Ru(0001)-(2×2) with 0.25 ML of O in hcp sites, C atom (bonded to 3 H and Al, and to Ru of the surface) of intact adsorbed AlMe3, θ = 0.99 nm⁻² by r²SCAN ΔSCF on r²SCAN+rVV10 geometries (remark: its lab check passed, but had no case like this; partly dissociated, with a bond stretched by over 18%; at best metastable, as a reacted form is lower) -> C 1s BE (vs. EF, one-point calibration to experiment) 283.49 eV